Simulation summary

crystal; space group; system; method; remark; result
tin phosphide SnP3; R-3m, No. 166; (10-11) facet, 10.9 Å film; PBEsol; -; density of states within about 0.2 eV of the Fermi level 0.222 states/eV per atom
In2NSb(11-20) surface; R3m, No. 160; 5.8 Å film; RPBE; -; density of states within about 0.2 eV of the Fermi level 0.200 states/eV per atom
intermetallic Ag3In; -; slab cut parallel to the (111) plane, about 10 Å thick; PBE; doubtful; density of states within about 0.2 eV of the Fermi level 0.398 states/eV per atom
β-LiAg; Pm-3m, No. 221; -; LDA (VWN); -; density of states within about 0.2 eV of the Fermi level 0.293 states/eV per atom
intermetallic Ni3In2Bi2(110) surface; C2/m, No. 12; 7.9 Å film; r2SCAN; -; density of states within about 0.2 eV of the Fermi level 0.505 states/eV per atom
B20 NiSi(001) surface; -; 4.5 Å film; PBE; doubtful; density of states within about 0.2 eV of the Fermi level 0.413 states/eV per atom
ThNiIn; P-62m; (10-10) surface, 12.5 Å film; PBEsol; -; density of states within about 0.2 eV of the Fermi level 0.734 states/eV per atom
CsMn2P2; I4/mmm; (101) surface, 7.4 Å film; PBE; -; "density of states within about 0.2 eV of the Fermi level 0.438 states/eV per atom; spin polarisation near the Fermi level -52.07 %; largest spin moment on one atom 2.917 μB"